compound  space group  case  method  remark  result
stannite HgCu₂SiTe₄  -  -  r²SCAN+D4  -  computed bandgap 0.31 eV
strontium calcium gold arsenide SrCaAuAs  F-43m, cubic  on the lattice of SrCaAuSb  GW (G0W0@HSE06)  -  computed minimum vertical band gap 0.714 eV
Cu2TiAs2  P-3m1  on the lattice of Cu2HfAs2  DFT-r2SCAN  -  softest optical mode frequency at q = 0 (negative if unstable) 82.63 cm-1
Ta2Cu  I4/mmm  on the lattice of Ta2Pt  DFT-PBEsol  -  softest optical mode frequency at q = 0 (negative if unstable) 86.61 cm-1
copper indium gallium oxide Cu₂InGaO₄  P2/m, monoclinic  -  DFT-PBEsol  -  θ_D from elastic constants 397.6 K
barium aluminum niobium oxide Ba₂AlNbO₆  Fm-3m, cubic  -  DFT-r2SCAN  doubtful  conduction-band effective mass 1.07 m₀
V2MoCr  F-43m  +3% biaxial strain in the (001) plane  DFT (LDA)  -  computed bandgap 0.00 eV
indium aluminum gallium selenide In₂AlGaSe₆  P1, triclinic  -  PET-OMat-S (machine-learned potential)  -  bulk elastic modulus 21 GPa